DFT results

Ti₂Ir₂ZnSn₂ (I-42d, No. 122), missing Zn atom (v_{Zn}) by the study of a defect (r2SCAN, against HSE06's band edges) → defect formation enthalpy at mid-gap E_F under the growth conditions most favourable to the defect -0.37 eV